Formula & Functional & Remark & Result \\
\hline
V$_2$AlC(0001) on TlInS$_2$(0001) & r2SCAN+rVV10 & this method failed a lab check: work of separation & ideal work of separation (W$_{sep}$) 0.90 J/m² \\
Cmcm V2B3(010) on Fm-3m ZrO2(111) & r2SCAN+rVV10 & this method failed a lab check: work of separation & ideal work of separation (W$_{sep}$) 2.56 J/m² \\
Pb(111)–B-ended VB$_2$(0001) interface & r2SCAN+rVV10 & - & separation work 1.64 J/m²; interfacial work of adhesion (bounded above by 2γ of the metal) 0.93 J/m²; Young's contact angle 0 deg; interface spacing 2.55 Å \\
TaAs(103) on ZnCN$_2$(110) & r2SCAN+rVV10 & this method failed a lab check: work of separation & ideal work of separation (W$_{sep}$) 0.49 J/m² \\
Ir$_2$P(100) on TbN(100) & r2SCAN+rVV10 & this method failed a lab check: work of separation & ideal work of separation (W$_{sep}$) 2.57 J/m² \\
Hf$_3$AlN(010) on IrO$_2$(100) & r2SCAN+rVV10 & - & ideal work of separation (W$_{sep}$) 6.91 J/m²; minimum atom–atom distance between film and substrate 2.14 Å; interfacial contact potential -1.76 eV \\
InGaP$_2$(100) [zincblende (110)] on RuSi(110) & r2SCAN+rVV10 & - & ideal work of separation (W$_{sep}$) 2.05 J/m²; minimum atom–atom distance between film and substrate 2.30 Å; interfacial dipole -0.97 eV \\
PbS(110) on InVO$_4$(001) & r2SCAN+rVV10 & - & ideal work of separation (W$_{sep}$) 1.03 J/m²; minimum atom–atom distance between film and substrate 2.32 Å; interfacial dipole -0.04 eV \\
Be(0001) on cubic GaN(110) & r2SCAN+rVV10 & this method failed a lab check: work of separation & ideal work of separation (W$_{sep}$) 1.84 J/m² \\
Bi$_2$GeTe$_4$(0001) on cubic ZrO$_2$(111) & r2SCAN+rVV10 & - & ideal work of separation (W$_{sep}$) 0.31 J/m²; minimum atom–atom distance between film and substrate 3.25 Å; interfacial dipole 0.04 eV \\
Ta$_2$C(0001) on La$_2$SiO$_5$(010) & r2SCAN+rVV10 & this method failed a lab check: work of separation & ideal work of separation (W$_{sep}$) 1.35 J/m² \\
WSi$_2$(101) on ScNiSb(110) & r2SCAN+rVV10 & this method failed a lab check: work of separation & ideal work of separation (W$_{sep}$) 2.49 J/m² \\
MgF$_2$(110) on PdS(101) & r2SCAN+rVV10 & - & ideal work of separation (W$_{sep}$) 0.62 J/m²; minimum atom–atom distance between film and substrate 2.26 Å; interfacial dipole 0.63 eV \\
SrSe(100) on MoSe$_2$(0001) & r2SCAN+rVV10 & - & ideal work of separation (W$_{sep}$) 0.35 J/m²; minimum atom–atom distance between film and substrate 3.44 Å; interfacial dipole -0.19 eV \\
Pt(001)–Sr-ended SrHfO$_3$(010) interface & r2SCAN+rVV10 & this method failed a lab check: a work of adhesion's change between two substrates & separation work 1.51 J/m²; interfacial work of adhesion (bounded above by 2γ of the metal) 1.51 J/m²; Young's contact angle 113 deg \\
Sr$_2$Nb$_5$O$_9$(001) on FeRh(100) & r2SCAN+rVV10 & - & ideal work of separation (W$_{sep}$) 2.57 J/m²; minimum atom–atom distance between film and substrate 1.99 Å; interfacial contact potential -0.51 eV \\
P63/mmc Cd(0001) on P42/nmc ZrO2(001) & r2SCAN+rVV10 & this method failed a lab check: work of separation & ideal work of separation (W$_{sep}$) 0.49 J/m² \\
Cmcm ScSi(111) on Cm ScAl3N4(010) [wurtzite (11-20)] & r2SCAN+rVV10 & this method failed a lab check: work of separation & ideal work of separation (W$_{sep}$) 1.77 J/m² \\
ZnSnP$_2$(110) on AlGaAs$_2$(100) [zincblende (110)] & r2SCAN+rVV10 & - & ideal work of adhesion 1.97 J/m²; d$_{min}$ across the interface 2.35 Å; interfacial dipole 0.11 eV \\
NbGa$_3$(001) on TbMg(100) & r2SCAN+rVV10 & - & ideal work of separation (W$_{sep}$) 3.13 J/m²; minimum atom–atom distance between film and substrate 2.92 Å; interfacial contact potential 1.75 eV \\
Na$_2$S(111) on AlF$_3$(0001) & r2SCAN+rVV10 & - & ideal work of separation (W$_{sep}$) 0.99 J/m²; minimum atom–atom distance between film and substrate 2.20 Å; interfacial dipole -2.44 eV \\
P6/mmm LaGa2(10-12) on I-42d AgAlSe2(101) & r2SCAN+rVV10 & this method failed a lab check: work of separation & ideal work of separation (W$_{sep}$) 1.75 J/m² \\
hexagonal C(0001) on CuGaO$_2$(01$\bar{1}$2) & r2SCAN+rVV10 & this method failed a lab check: work of separation & ideal work of separation (W$_{sep}$) 0.41 J/m² \\
Sn(100)–LaB$_6$(111) interface & r2SCAN+rVV10 & - & separation work 0.97 J/m²; interfacial work of adhesion (bounded above by 2γ of the metal) 0.97 J/m²; Young's contact angle 50 deg; interface spacing 2.39 Å \\
Nb$_3$Sn(100) on monoclinic HfZrO$_4$(001) [ferroelectric hafnia (100)] & r2SCAN+rVV10 & this method failed a lab check: work of separation & ideal work of separation (W$_{sep}$) 2.45 J/m² \\
MnPt(001) on ThSe(100) & r2SCAN+rVV10 & - & ideal work of separation (W$_{sep}$) 3.47 J/m²; minimum atom–atom distance between film and substrate 2.93 Å; interfacial contact potential 2.57 eV \\
I41/amd Mo2N(001) on Fm-3m BaO(100) & r2SCAN+rVV10 & this method failed a lab check: work of separation & ideal work of separation (W$_{sep}$) 1.10 J/m² \\
TiAl(101) on HfO2(210) (polar orthorhombic hafnia structure) & r2SCAN+rVV10 & this method failed a lab check: a work of adhesion's change between two substrates & separation work 1.96 J/m²; interfacial work of adhesion (bounded above by 2γ of the metal) 1.96 J/m²; Young's contact angle 92 deg \\
Nd$_2$O$_2$Te(102) on Sm$_2$O$_2$S(01$\bar{1}$1) & r2SCAN+rVV10 & - & ideal work of separation (W$_{sep}$) 0.90 J/m²; minimum atom–atom distance between film and substrate 2.38 Å; interfacial dipole -0.26 eV \\
ZrTe$_2$(0001) on TlF$_3$(101) & r2SCAN+rVV10 & this method failed a lab check: work of separation & ideal work of separation (W$_{sep}$) 0.48 J/m² \\
PtTe$_2$(0001) on PbS(100) & r2SCAN+rVV10 & this method failed a lab check: work of separation & ideal work of separation (W$_{sep}$) 0.39 J/m² \\
LaFeO$_3$(001) on MgSe(100) & r2SCAN+rVV10 & - & ideal work of separation (W$_{sep}$) 1.01 J/m²; minimum atom–atom distance between film and substrate 2.02 Å; interfacial dipole -0.82 eV \\